Simulation summary

According to GGA-PBEsol, As replacing Te (As_Te) in cinnabar-type HgTe (sublattice concentration 1/12) has a lattice parameter a of 4.494 Å, a lattice parameter c of 10.04 Å, an avg. dopant–NN distance (4 neighbors) of 2.657 Å and a lattice volume change on a per-atom basis of -1.786 %.